DFT results

At the ωB97M-V//ωB97X-D3(BJ) level, gaseous PtF4 (name: platinum tetrafluoride) (remark: not checked against measurements) shows a VIE of 12.98 eV, an adiabatic IP of 12.78 eV, a vertical electron affinity of 5.04 eV, an EA_adiab of 5.34 eV and an E(neutral) − E(anion) at the anion's equilibrium geometry of 5.59 eV. At the CCSD(T)//ωB97X-D3(BJ) level, gaseous SbFBr (name: bromofluoroantimony) (remark: not checked against measurements) shows a VIE of 8.34 eV, an adiabatic IP of 8.28 eV and a vertical electron affinity of 1.51 eV. According to PBE0-D3(BJ)//ωB97X-D3(BJ), gaseous MoO2(NH2)2 (name: diamidodioxomolybdenum) (remark: not checked against measurements) has a VIE of 9.58 eV, an adiabatic IP of 9.45 eV, an EA_adiab of 1.03 eV and an E(neutral) − E(anion) at the anion's equilibrium geometry of 2.19 eV. At the PBE0-D3(BJ)//ωB97X-D3(BJ) level, gaseous TiS (name: titanium monosulfide) (remark: not checked against measurements) shows a VIE of 7.17 eV, an adiabatic IP of 7.16 eV, a vertical electron affinity of 1.23 eV, an EA_adiab of 1.28 eV and an E(neutral) − E(anion) at the anion's equilibrium geometry of 1.31 eV. At the ωB97M-V//ωB97X-D3(BJ) level, gaseous Au(CNMe) (name: (methyl isocyanide)gold) (remark: not checked against measurements) shows a VIE of 6.24 eV, an adiabatic IP of 6.18 eV and an electron affinity (adiabatic, anion in loosely held pieces) of 1.57 eV. At the B2GP-PLYP-D3(BJ)//ωB97X-D3(BJ) level, gaseous GaHI (name: hydridoiodogallium) (remark: not checked against measurements) shows a VIE of 8.06 eV, an adiabatic IP of 7.12 eV and an EA_adiab of 2.10 eV. According to r2SCAN-D4//ωB97X-D3(BJ), gaseous CHF2CHF2 (name: 1,1,2,2-tetrafluoroethane) (remark: this method's mean absolute error is over its lab check's limit) has a VIE of 12.02 eV. According to r2SCAN-D4//ωB97X-D3(BJ), gaseous InMeBr2 (name: dibromo(methyl)indium) (remark: not checked against measurements) has a VIE of 9.62 eV, an adiabatic IP of 9.36 eV, a vertical electron affinity of 0.40 eV, an EA_adiab of 1.76 eV and an E(neutral) − E(anion) at the anion's equilibrium geometry of 2.62 eV. According to B2GP-PLYP-D3(BJ)//ωB97X-D3(BJ), gaseous CoCp(CO)(NH3) (name: ammine(carbonyl)(cyclopentadienyl)cobalt) (remark: not checked against measurements; a ground state's spin is unsure; spin-contaminated) has a VIE of 6.10 eV, an adiabatic IP of 5.43 eV and an electron affinity (adiabatic, anion in loosely held pieces) of 0.75 eV. At the PBE0-D3(BJ)//ωB97X-D3(BJ) level, gaseous SnCl4(OH2) (name: aquatetrachlorotin) (remark: not checked against measurements) shows a VIE of 10.95 eV, an adiabatic IP of 10.12 eV, a vertical electron affinity of 1.21 eV, an electron affinity (adiabatic, anion in loosely held pieces) of 2.60 eV and a VDE (anion optimizes to a loose complex of fragments) of 4.06 eV. According to ωB97M-V//ωB97X-D3(BJ), gaseous CaCl (name: calcium monochloride) (remark: not checked against measurements) has a VIE of 5.93 eV, an adiabatic IP of 5.89 eV, a vertical electron affinity of 1.16 eV, an EA_adiab of 1.23 eV and an E(neutral) − E(anion) at the anion's equilibrium geometry of 1.24 eV. At the ωB97M-V//ωB97X-D3(BJ) level, gaseous FeH (name: iron monohydride) (remark: not checked against measurements) shows a VIE of 7.61 eV, an adiabatic IP of 7.62 eV, a vertical electron affinity of 0.63 eV, an EA_adiab of 0.69 eV and an E(neutral) − E(anion) at the anion's equilibrium geometry of 0.76 eV.